DFT results

Task: estimate the SevenNet-l3i5 (machine-learned potential) result for the CoGe6NiRu(110) surface in Imm2 (9.8 Å thick film).
Answer: surface energy γ 0.76 J/m2

Q: What does MACE-MPA-0 (machine-learned potential) give for the AsCrFe(100) surface in P4/nmm (8.9 Å thick film)?
A: The surface energy γ is 1.36 J/m2.